DFT results

compound	method	remark	static permittivity of the film along the normal
BaF2 (110)/TiN (100) interface	r2SCAN+rVV10	this method missed its lab check	7.47